Calculated properties

crystal  symmetry  system  method  result
Ga2TeS  P4/mmm  -  DFT (PBEsol)  volume 21.2 Å³/atom
LuVN2F2  No. 115  fixed LuTaN2F2 cell  DFT (PBE)  mean distance from the V site to its 4 nearest neighbours 1.982 Å